{"formula": "barium strontium nickel silicide BaSr₃Ni₄Si₄", "sg": "I4mm", "case": "+1.5% biaxial strain in the (100) plane", "xc": "r2SCAN+SOC", "theoretical band gap [eV]": 0.00}
{"formula": "lithium zirconium ruthenium arsenide LiZrRuAs", "sg": "F4̄3m", "xc": "PBEsol+DMFT", "largest lasting moment of a d shell in the paramagnet [μB]": 0.047, "largest instantaneous moment of a d shell [μB]": 1.446}
{"formula": "Be₃CdSe₂Te₂", "sg": "C2", "xc": "r2SCAN", "formation energy [eV/atom]": -0.63}
{"formula": "vanadium molybdenum silicide V₃MoSi₂", "sg": "Fmm2", "xc": "PBEsol", "longitudinal speed of sound in a polycrystal [km/s]": 7.565, "transverse speed of sound in a polycrystal [km/s]": 4.187, "elastic Debye temperature [K]": 586.5}
{"formula": "sodium thallium tantalum oxide NaTl₂TaO₄", "sg": "Cm", "xc": "HSE06", "remark": "without LO-TO splitting", "highest zone-center phonon frequency [cm-1]": 848}
{"formula": "intermetallic CuPt", "sg": "P4/nmm", "xc": "EAM (force field)", "remark": "without LO-TO splitting", "highest zone-center phonon frequency [cm-1]": 247}
{"formula": "intermetallic NiAl", "sg": "P6/mmm", "xc": "EAM (force field)", "remark": "without LO-TO splitting", "highest zone-center phonon frequency [cm-1]": 319}
{"formula": "scandium hafnium nitride ScHfN₂", "sg": "P6₃/mmc", "xc": "r2SCAN", "density [g/cm³]": 9.028, "mean distance to the nearest neighbour [Å]": 2.242, "lattice constant a [Å]": 3.174, "lattice constant c [Å]": 10.60, "shortest distance from Sc to another atom [Å]": 2.304}
{"formula": "intermetallic CaCdSn", "sg": "P6₃mc", "case": "on the lattice of SrCdSn", "xc": "LDA", "density of states within about 0.2 eV of the Fermi level [states/eV per atom]": 0.138}
{"formula": "lanthanum gold selenide LaAuSe₂", "sg": "C2/m", "case": "-1% biaxial strain in the (001) plane", "xc": "r2SCAN", "remark": "without LO-TO splitting", "highest zone-center phonon frequency [cm-1]": 233}
{"formula": "wurtzite CdS", "sg": "P6₃mc", "case": "+1.5% biaxial strain in the (11-20) plane", "xc": "HSE06", "theoretical band gap [eV]": 2.02, "experiment": "unstrained CdS (P63mc): band gap = 2.4 eV (295 K)"}
{"formula": "BaMgSi3", "sg": "I-4m2", "xc": "HISS", "lowest optical phonon at the zone centre (negative if imaginary) [cm⁻¹]": 119.2}
{"formula": "Zr₂CN", "sg": "P6₃/mmc", "case": "on the lattice of Nb2CN", "xc": "r2SCAN", "theoretical band gap [eV]": 0.00}
{"formula": "lithium titanium fluoride Li₂TiF₆", "sg": "P3̄1m", "xc": "r2SCAN", "remark": "without LO-TO splitting", "highest zone-center phonon frequency [cm-1]": 605}
{"formula": "intermetallic Mg₃AgZn₂", "sg": "P4/mmm", "xc": "PBEsol", "resistivity times mean free path, ρλ (along c) [10⁻¹⁶ Ω m²]": 11.15}
{"formula": "HgSiF₆", "sg": "R3̄", "xc": "LDA", "theoretical smallest direct gap [eV]": 3.182}
{"formula": "intermetallic TiCoAl₅", "sg": "P4/mmm", "xc": "HSE06", "remark": "doubtful: the k-mesh, or the interpolation on it, may be too coarse", "density of states within about 0.2 eV of the Fermi level [states/eV per atom]": 0.263}
{"formula": "gamma-TiAl", "sg": "P4/mmm", "case": "+3.6% shear strain between [001] and [110]", "xc": "HSE06", "lowest optical phonon at the zone centre (negative if imaginary) [cm⁻¹]": 263.4}
{"formula": "intermetallic AuCu₃", "sg": "Pmm2", "xc": "LDA", "density of states within about 0.2 eV of the Fermi level [states/eV per atom]": 0.300, "mean Fermi velocity [10⁵ m/s]": 8.623}
{"formula": "intermetallic Ti₄NbCu₃", "sg": "P4/mmm", "xc": "PBEsol", "volume [Å³/atom]": 14.7}
{"formula": "CaFeOS", "sg": "P2₁", "xc": "r2SCAN+rVV10", "largest spin moment on one atom [μB]": 3.202}
{"formula": "intermetallic TiW₃", "sg": "Immm", "xc": "PBEsol", "density of states within about 0.2 eV of the Fermi level [states/eV per atom]": 0.724, "mean Fermi velocity [10⁵ m/s]": 4.615}
{"formula": "intermetallic YRh₂Sn", "sg": "I4/mmm", "xc": "r2SCAN", "remark": "without LO-TO splitting", "highest zone-center phonon frequency [cm-1]": 211}
{"formula": "europium manganese antimonide EuMn₂Sb₂", "sg": "P3m1", "xc": "AM05+U", "net magnetic moment [μB/atom]": 1.41}